Simulation summary

r²SCAN gives orthorhombic TaNbAsP in Imm2 ([001]–[010] shear strain: +6.75%) a calculated VBM–CBM gap of 0.00 eV.

optB88-vdW predicts that orthorhombic Sn₂AsF in Pmn2₁ has a calculated VBM–CBM gap of 0.50 eV.

HSE06@PBE predicts that orthorhombic NaSi₂N₃ in Cmc2₁ has a calculated VBM–CBM gap of 5.73 eV.

GGA-PBE gives orthorhombic Ba₃ZrTi₂O₉ in Pmm2 a calculated VBM–CBM gap of 2.13 eV.

HSE predicts that trigonal GaBNP in P3m1 has a calculated VBM–CBM gap of 1.35 eV.

r2SCANh predicts that cubic ordered Ga₀.₂₅Sc₀.₇₅N in P4̄3m has a calculated VBM–CBM gap of 3.12 eV.

HSE predicts that PbSnS2 in R-3m has a calculated VBM–CBM gap of 0.38 eV. In the lab, PbSnS2 (Pnma) shows an optical gap of 1.05 eV.

GGA-PBE gives rhombohedral CrFeCo₄Ge₂ in R3̄m ((0001) in-plane biaxial strain of +2%) a calculated VBM–CBM gap of 0.00 eV.